Simulation summary

A defect pair of Ga-site Li and the O vacancy in beta-gallium(III) oxide (#12) was studied in hybrid DFT (HSE06), where its complex binding energy (energy cost of separating the pair) for Li$_\text{Ga}$ (q = 0) + V$_\text{O}$ (q = +2) -> (Li$_\text{Ga}$-V$_\text{O}$) (q = +2) equals 1.16 eV, its complex binding energy (energy cost of separating the pair) for Li$_\text{Ga}$ (q = -1) + V$_\text{O}$ (q = +2) -> (Li$_\text{Ga}$-V$_\text{O}$) (q = +1) equals 1.87 eV, its complex binding energy (energy cost of separating the pair) for Li$_\text{Ga}$ (q = -2) + V$_\text{O}$ (q = +2) -> (Li$_\text{Ga}$-V$_\text{O}$) (q = 0) equals 2.52 eV and its complex binding energy (energy cost of separating the pair) for Li$_\text{Ga}$ (q = -2) + V$_\text{O}$ (q = 0) -> (Li$_\text{Ga}$-V$_\text{O}$) (q = -2) equals 0.90 eV.